* *CH3C(C)OH → *CH2C(C)OH + *H over Rh(211): RPBE//rev-vdW-DF2 (remark: not checked against measurements) ΔrE for separately adsorbed species -0.13 eV
* HfO2 (polar orthorhombic Pca2₁) doped with Lu on 6.25% of the cation sublattice and charge-balanced by vacancies on 1.56% of O sites, (001) growth plane, 0% biaxial strain, disorder represented by a single quasi-random Hf30Lu2O63 supercell: LDA (remark: not checked against measurements) cell length a 5.188 angstrom, b-axis length 4.987 angstrom, c-axis length 5.021 angstrom